| Formula | Space group | Functional | Hole effective mass along the b axis [m₀] | Hole effective mass along [001] [m₀] | Hole mass along the a-axis [m₀] |
|---|---|---|---|---|---|
| Cm2O2(CO3) | Cmcm | DFT (r2SCAN) | 9.3 | 11 | 16 |